Computed values

Compound & Case & Functional & d$_{min}$(N–Ru), adsorbate N to surface Ru [Å] & Largest C-C bond length inside the adsorbate [Å] & d_C–N of the adsorbed species [Å] \\
\hline
(CH$_3$)$_3$CNH$_2$ on Ru(0001) precovered with 1.3 ethylbenzene molecules per nm² & 1.59 nm² cell, PhEt: ethylbenzene & rev-vdW-DF2 & 2.25 & 1.54 & 1.50 \\